Calculated properties

When NbCoCu (Imma) is calculated with PET-OMat-S (machine-learned potential), the wavenumber of the lowest-lying optical phonon at the Brillouin zone centre (negative if imaginary) is -31.01 cm-1. We ran PET-MAD-S 1.6 (machine-learned potential) on Ga5InN6 (#156) (biaxially strained by -0.5% in the (0001) plane) and found that its E(ε) − E(0) is 0.706 meV per atom and its average in-plane stress (tensile positive) is -1.927 GPa. When ZnCd3Se2Te2 (#156) is calculated with AM05, the computed band-gap energy is 0.2 eV. When ordered GaP0.625As0.375 (#6) is calculated with PET-OMat-S (machine-learned potential) (remark: without LO-TO splitting), the maximum zone-center phonon frequency (no LO-TO splitting) is 352 cm-1. We ran DFT-PBE on Ga2Al2BP5 (#160) (-1.5% strain applied along the [11-20] axis) and found that its ⟨ε_⊥⟩ is 0.346 %. We ran DFT (LDA) on Si3Ge2Sn (#156) (uniaxial [1-100] strain of +2.25%, laterally clamped) and found that its computed band-gap energy is 0.0 eV. When β-quartz silicon(IV) oxide is calculated with DFT (r2SCAN), the relative energy E_rel (reference: Ama2 structure) is 1.87 meV per atom. When LaScO3 (P3m1) is calculated with rSCAN (remark: doubtful: it includes the strain energy of another functional's geometry), the heat of formation is -3.7 eV per atom. We ran DFT-PBEsol on Pb2HfTiO6 (#107) and found that its computed E_g^dir is 2.656 eV. We ran PBE0 on bct carbon (#139) and found that its computed band-gap energy is 4.5 eV. Experiment gives C (diamond, Fd-3m) a band gap of 5.6 eV (300 K). When ScZr2V (Pmm2) is calculated with DFT-PBE, the net magnetic moment μ is 0.3 μB/atom. We ran RPBE on ZrS2 (Pca21) (+1.5% uniaxial strain along [100]) and found that its harmonic average of the effective mass of holes over crystal directions is 0.356 m₀.